Simulation summary

Q: What does r2SCAN+U give for CrSb(PO4)2 (P21/m)?
A: The energy separation to the next valence band of the same spin is 0.00 eV.

Q: What does r2SCAN+rVV10 give for Al2PuCl8 (C2/c)?
A: The energy separation to the next valence band of the same spin is 0.00 eV.

Q: What does r2SCAN+U give for Ca2CoPoO6 (P21/c)?
A: The energy separation to the next valence band of the same spin is 0.00 eV.

Task: estimate the DFT-r2SCAN result for orthorhombic EuNH11B2 (Pnma, No. 62).
Answer: energy separation to the next valence band of the same spin 0.00 eV

Q: What does r2SCAN+U give for monoclinic TiMnO4 (P2/c, No. 13)?
A: The energy separation to the next valence band of the same spin is 0.01 eV.

Task: estimate the r2SCAN+rVV10 result for monoclinic VCrRb2S4 (C2/c, No. 15).
Answer: energy separation to the next valence band of the same spin 0.00 eV

Q: What does DFT-r2SCAN give for trigonal MnTlAs3S6 (P31c, No. 159)?
A: The energy separation to the next valence band of the same spin is 0.00 eV.

Q: What does DFT-r2SCAN give for monoclinic PuYNa2O4 (P2/m, No. 10)?
A: The energy separation to the next valence band of the same spin is 0.00 eV.

Task: estimate the r2SCAN+U result for tetragonal VMnMg6O8 (P4/mmm, No. 123).
Answer: energy separation to the next valence band of the same spin 0.14 eV

Task: estimate the r2SCAN+rVV10 result for 2H-CrS2.
Answer: energy separation to the next valence band of the same spin 0.00 eV

Q: What does r2SCAN+U give for Al2Co3Si3O12 garnet?
A: The energy separation to the next valence band of the same spin is 0.32 eV.

Q: What does DFT-r2SCAN give for Ba2LuCu3O6 (P4/mmm)?
A: The energy separation to the next valence band of the same spin is 0.00 eV.

Q: What does r2SCAN+U give for Mg2MnO4 (Cmmm)?
A: The energy separation to the next valence band of the same spin is 0.00 eV.

Task: estimate the r2SCAN+U+rVV10 result for monoclinic Mn2RbBr6 (C2/m, No. 12).
Answer: energy separation to the next valence band of the same spin 0.44 eV

Task: estimate the r2SCAN+U result for monoclinic UK3Br6 (P21/c, No. 14).
Answer: energy separation to the next valence band of the same spin 0.00 eV and energy spacing ΔE between the α- and β-spin valence-band tops 2.55 eV

Task: estimate the r2SCAN+U result for trigonal SnMnF6 (P312, No. 149).
Answer: energy separation to the next valence band of the same spin 0.02 eV

Task: estimate the DFT-r2SCAN result for rhombohedral InNa6F12 (R-3, No. 148).
Answer: energy separation to the next valence band of the same spin 0.00 eV and energy spacing ΔE between the α- and β-spin valence-band tops 0.01 eV

Task: estimate the r2SCAN+rVV10 result for tetragonal SnMnTl2Se4 (I-42m, No. 121).
Answer: energy separation to the next valence band of the same spin 0.30 eV

Task: estimate the r2SCAN+U result for monoclinic NiBiO3 (P21/m, No. 11).
Answer: energy separation to the next valence band of the same spin 0.01 eV

Task: estimate the r2SCAN+U result for monoclinic ScNiF5 (C2/c, No. 15).
Answer: energy separation to the next valence band of the same spin 0.01 eV

Q: What does r2SCAN+U give for monoclinic MnLi3SbO6 (C2, No. 5)?
A: The energy separation to the next valence band of the same spin is 0.01 eV.

Q: What does r2SCAN+rVV10 give for tetragonal NpRb2Br2Cl4 (I4/mmm, No. 139)?
A: The energy separation to the next valence band of the same spin is 0.00 eV.

Task: estimate the DFT-r2SCAN result for orthorhombic PuK3Si2O7 (Cmcm, No. 63).
Answer: energy separation to the next valence band of the same spin 0.00 eV

Task: estimate the r2SCAN+U+rVV10 result for FeZrBr7 (Pc).
Answer: energy separation to the next valence band of the same spin 0.00 eV